Calculated properties

Mn_Os in osmium in P63/mmc was studied in PBEsol on r2SCAN geometries, where its magnetic moment on the Mn atom equals 0 μ_B.